Computed values

We ran r²SCAN on migration of the chlorine interstitial in zinc blende ZnSe (singly negative) (remark: this method missed its lab check) and found that its migration barrier (in all three dimensions) is 0.90 eV.